Ca$_{5}$P$_{8}$ (P$\bar{1}$, #2)
functional: r2SCAN+rVV10
formation energy from the elements: -1.1 eV/atom

K$_{2}$O$_{12}$P$_{4}$Pb (I$\bar{4}$, #82)
functional: r²SCAN
formation energy from the elements: -2.3 eV/atom

CsS$_{6}$Th$_{2}$ (Imm2, #44)
functional: r2SCAN+rVV10
formation energy from the elements: -1.8 eV/atom

Cs$_{2}$GeSe$_{2}$Te (C2/m, #12)
functional: r2SCAN+rVV10
formation energy from the elements: -1.0 eV/atom

GaLa$_{3}$ (Pm$\bar{3}$m, #221)
functional: r²SCAN
formation energy from the elements: -0.3 eV/atom

Ta3Nb3BeSn2 (P-62m)
functional: r²SCAN
formation energy from the elements: -0.2 eV/atom

AgCaSb (Pnma, #62)
functional: r2SCAN+rVV10
formation energy from the elements: -0.8 eV/atom

CoRuS$_{4}$ (P2$_{1}$/c, #14)
functional: r²SCAN
formation energy from the elements: -0.6 eV/atom

F$_{4}$MgNa$_{2}$ (Pbam, #55)
functional: r²SCAN
formation energy from the elements: -3.3 eV/atom

HgLi$_{2}$SiTe$_{4}$ (I$\bar{4}$, #82)
functional: HSE
formation energy from the elements: -0.6 eV/atom

PdSrTl$_{2}$ (Cmcm, #63)
functional: r²SCAN
formation energy from the elements: -0.5 eV/atom

IrP2 (P21/c)
functional: r²SCAN
formation energy from the elements: -0.8 eV/atom

PtTe (R$\bar{3}$m, #166)
functional: r2SCAN+rVV10
formation energy from the elements: -0.3 eV/atom

Ge(NH2)2 (Cmc21)
functional: r²SCAN
formation energy from the elements: -0.2 eV/atom

NbSe2Cl2 (P-1)
functional: r2SCAN+rVV10
formation energy from the elements: -1.2 eV/atom

NaAs4O6Br (C2/m)
functional: r2SCAN+rVV10
formation energy from the elements: -1.4 eV/atom

Sr2ScSbO6 (Fm-3m)
functional: r2SCAN+rVV10
formation energy from the elements: -3.0 eV/atom

La2YbTh2 (R-3m)
functional: r²SCAN
formation energy from the elements: 0.0 eV/atom

BaYInTe3 (C2/m)
functional: GGA-PBE
formation energy from the elements: -1.2 eV/atom

Cs$_{2}$GaI$_{6}$Na (Fm$\bar{3}$m, #225)
functional: r2SCAN+rVV10
formation energy from the elements: -1.2 eV/atom

Lu$_{2}$S (R$\bar{3}$m, #166)
functional: r²SCAN
formation energy from the elements: -1.3 eV/atom

τ-H$_{2}$O$_{8}$P$_{2}$Zr
functional: r²SCAN
formation energy from the elements: -2.4 eV/atom
expt.: H2O8P2Zr (ζ): formation enthalpy = -756.2 kcal/mol, or -2.522 eV/atom (298 K, from sample refluxed in 12 M H3PO4 for 330 h, solution calorimetry)

AuBaPbSn (Cmcm, #63)
functional: GGA-PBEsol
formation energy from the elements: -0.6 eV/atom

IrOsP (F$\bar{4}$3m, #216)
functional: r²SCAN
formation energy from the elements: -0.2 eV/atom

BiPbRh$_{4}$Sc$_{2}$ (P4/mmm, #123)
functional: GGA-PBEsol
formation energy from the elements: -0.6 eV/atom

AsSr (P$\bar{6}$2m, #189)
functional: r2SCAN+rVV10
formation energy from the elements: -1.3 eV/atom

Ag$_{3}$AuO$_{2}$ (R$\bar{3}$m, #166)
functional: r²SCAN
formation energy from the elements: -0.1 eV/atom

InOCl (Pmmn)
functional: rev-vdW-DF2
formation energy from the elements: -1.5 eV/atom

ClPSi (P$\bar{3}$m1, #164)
functional: r2SCAN+rVV10
formation energy from the elements: -0.7 eV/atom

AlO$_{2}$Pd (R$\bar{3}$m, #166)
functional: GGA-PBE
formation energy from the elements: -2.0 eV/atom

BeNbO$_{4}$Rb (P2$_{1}$, #4)
functional: r²SCAN
formation energy from the elements: -2.7 eV/atom

Ho$_{5}$Mg$_{3}$P$_{5}$S$_{2}$ (P3m1, #156)
functional: GGA-PBEsol
formation energy from the elements: -1.4 eV/atom